DFT results

monoclinic AuIn2Sn2 [C2/m, no. 12], (001)-oriented surface, 6.4 Å film by GGA-PBE => mean distance to the nearest neighbour 2.966 Å, distance between the film's outermost nuclei 4.156 Å, shortest distance between two atoms 2.955 Å